r2SCAN+rVV10 predicts that C8H7BrO3 [P21/c] has an electric field gradient Vzz at Br of 75.3 ×10²¹ V/m², a Br quadrupolar asymmetry parameter ηQ of 0.15, a size of the Br NMR quadrupolar coupling CQ of 562 MHz and a position of the highest-frequency peak in the bromine NQR spectrum of 282 MHz.

DFT-r2SCAN gives NbPt6Cu [P4/mmm] an electric field gradient Vzz at Nb of -0.55 ×10²¹ V/m², a Nb quadrupolar asymmetry parameter ηQ of 0.00, a size of the Nb NMR quadrupolar coupling CQ of 4.25 MHz, a position of the highest-frequency peak in the niobium NQR spectrum of 0.708 MHz, an electric field gradient Vzz at Cu of 2.03 ×10²¹ V/m² and a Cu quadrupolar asymmetry parameter ηQ of 0.00.

DFT-r2SCAN gives Ta4GaC2P [P-6m2] an electric field gradient Vzz at Ga of -12.9 ×10²¹ V/m², a Ga quadrupolar asymmetry parameter ηQ of 0.00, a size of the Ga NMR quadrupolar coupling CQ of 53.3 MHz, a position of the highest-frequency peak in the gallium NQR spectrum of 26.7 MHz, an electric field gradient Vzz at C of 0.20 ×10²¹ V/m² and a C quadrupolar asymmetry parameter ηQ of 0.00.

DFT-r2SCAN gives Ag7Zn [Fm-3m] an electric field gradient Vzz at Zn of 0.00 ×10²¹ V/m².

DFT-r2SCAN gives Mg1 Na6 O4 [P6_3mc] an electric field gradient Vzz at Mg of -0.26 ×10²¹ V/m², a Mg quadrupolar asymmetry parameter ηQ of 0.00, a size of the Mg NMR quadrupolar coupling CQ of 1.27 MHz and a position of the highest-frequency peak in the magnesium NQR spectrum of 0.381 MHz.

DFT-r2SCAN gives Ag5 Ga3 La2 [Ibam] an electric field gradient Vzz at La of 5.38 ×10²¹ V/m², a La quadrupolar asymmetry parameter ηQ of 0.15, a size of the La NMR quadrupolar coupling CQ of 26.8 MHz and a position of the highest-frequency peak in the lanthanum NQR spectrum of 5.73 MHz.

r2SCAN+rVV10 predicts that C16H11NO2 [P-1] has an electric field gradient Vzz at N of -4.13 ×10²¹ V/m², a N quadrupolar asymmetry parameter ηQ of 0.57, a size of the N NMR quadrupolar coupling CQ of 2.04 MHz and a position of the highest-frequency peak in the nitrogen NQR spectrum of 1.82 MHz.

DFT-r2SCAN predicts that Fe8 Sc3 Y1 [R3m] has an electric field gradient Vzz at Y of -1.28 ×10²¹ V/m² and an Y quadrupolar asymmetry parameter ηQ of 0.00.

DFT-r2SCAN predicts that O7 Se1 Te1 Zn2 [P2_1] has an electric field gradient Vzz at Te of -49.3 ×10²¹ V/m², a Te quadrupolar asymmetry parameter ηQ of 0.14, an electric field gradient Vzz at Se of -1.57 ×10²¹ V/m² and a Se quadrupolar asymmetry parameter ηQ of 0.58.

DFT-r2SCAN predicts that HfZrPt [Pnma] has an electric field gradient Vzz at Hf of 13.6 ×10²¹ V/m², a Hf quadrupolar asymmetry parameter ηQ of 0.05, a size of the Hf NMR quadrupolar coupling CQ of 1106 MHz, a position of the highest-frequency peak in the hafnium NQR spectrum of 237 MHz, an electric field gradient Vzz at Zr of -5.36 ×10²¹ V/m² and a Zr quadrupolar asymmetry parameter ηQ of 0.01.

r2SCAN+U+rVV10 predicts that Cl8 Cr1 Rb1 Sn2 [P-1] has an electric field gradient Vzz at Rb of 3.89 ×10²¹ V/m², a Rb quadrupolar asymmetry parameter ηQ of 0.54, a size of the Rb NMR quadrupolar coupling CQ of 12.6 MHz, a position of the highest-frequency peak in the rubidium NQR spectrum of 6.58 MHz, an electric field gradient Vzz at Cr of 1.77 ×10²¹ V/m² and a Cr quadrupolar asymmetry parameter ηQ of 0.48.

r2SCAN+rVV10 predicts that C12H10I3N2Sb [P-1] has an electric field gradient Vzz at Sb of 18.3 ×10²¹ V/m², a Sb quadrupolar asymmetry parameter ηQ of 0.36, a size of the Sb NMR quadrupolar coupling CQ of 240 MHz and a position of the highest-frequency peak in the antimony NQR spectrum of 70.2 MHz.

DFT-r2SCAN predicts that Ba3AgAl [P21/m] has an electric field gradient Vzz at Ag of 3.66 ×10²¹ V/m², an Ag quadrupolar asymmetry parameter ηQ of 0.60, an electric field gradient Vzz at Al of 1.53 ×10²¹ V/m², an Al quadrupolar asymmetry parameter ηQ of 0.69, a size of the Al NMR quadrupolar coupling CQ of 5.43 MHz and a position of the highest-frequency peak in the aluminum NQR spectrum of 1.51 MHz.

DFT-r2SCAN predicts that Al3 Ni2 Th1 [P6/mmm] has an electric field gradient Vzz at Th of 17.1 ×10²¹ V/m², a Th quadrupolar asymmetry parameter ηQ of 0.00, a size of the Th NMR quadrupolar coupling CQ of 1288 MHz, a position of the highest-frequency peak in the thorium NQR spectrum of 386 MHz, an electric field gradient Vzz at Ni of -0.61 ×10²¹ V/m² and a Ni quadrupolar asymmetry parameter ηQ of 0.00.

DFT-r2SCAN predicts that Si2 Ti2 W1 [P4/mbm] has an electric field gradient Vzz at Ti of -1.73 ×10²¹ V/m², a Ti quadrupolar asymmetry parameter ηQ of 0.31, a size of the Ti NMR quadrupolar coupling CQ of 10.4 MHz, a position of the highest-frequency peak in the titanium NQR spectrum of 2.20 MHz, an electric field gradient Vzz at W of 9.98 ×10²¹ V/m² and a W quadrupolar asymmetry parameter ηQ of 0.00.

DFT-r2SCAN gives Ag4 Al4 Mg3 [Immm] an electric field gradient Vzz at Al of -0.96 ×10²¹ V/m², an Al quadrupolar asymmetry parameter ηQ of 0.46, a size of the Al NMR quadrupolar coupling CQ of 3.39 MHz and a position of the highest-frequency peak in the aluminum NQR spectrum of 0.978 MHz.